- NiAs-type MoN in P63/mmc, +2% uniaxial strain along [1-100]: r2SCAN (remark: doubtful: the k-mesh, or the interpolation on it, may be too coarse) near-Fermi-level density of states (DOS, window half-width ≈ 0.2 eV) 0.459 states/eV per atom, Fermi velocity averaged over the Fermi surface 7.027 10⁵ m/s